DFT results

r2SCAN+SOC run on Ti4IrAg [P4/mmm], at 8 GPa finished: D(E) averaged from about 0.2 eV below to about 0.2 eV above EF = 0.473 states/eV per atom
GGA-PBEsol run on Al3As2Sb [I-4m2] (remark: without LO-TO splitting) finished: highest Γ-point phonon frequency = 365 1/cm